Crystal; Case; Method; Remark; E_b(H) referenced to H interstitial 5.3 Å inside a-In3GaZn2O8, bound > 0, E_F = E_V of a-In3GaZn2O8 [eV]; E_bind (> 0 if bound) relative to interstitial H 5.3 Å into amorphous In3GaZn2O8, E_F at mid-gap (a-In3GaZn2O8) [eV]; Binding energy relative to interstitial H 5.3 Å into amorphous In3GaZn2O8, bound positive, Fermi level at the amorphous In3GaZn2O8 conduction band edge [eV]
Ge on In's site with added H near the interface of amorphous Al2O3 on amorphous In3GaZn2O8; 2.3 Å into the amorphous In3GaZn2O8 from interface 1; hybrid DFT (HSE06); "one site in one model; not checked against measurements"; -0.07; -0.07; -0.07